First-principles data

Q: What does HSE06 give for tetragonal NaAlH4?
A: The theoretical energy gap is 5.81 eV.

Task: estimate the MS-B86bl result for the (010) surface plane of titanium boride (Ti3B4) in Immm (film thickness 8.1 Å).
Answer: N(E) within ~0.2 eV of E_F 0.593 states/eV per atom